Formula  Symmetry  Method  V/N [Å³/atom]
MgZn3Se3Te  #25  PET-OMAD-S (machine-learned potential)  24.7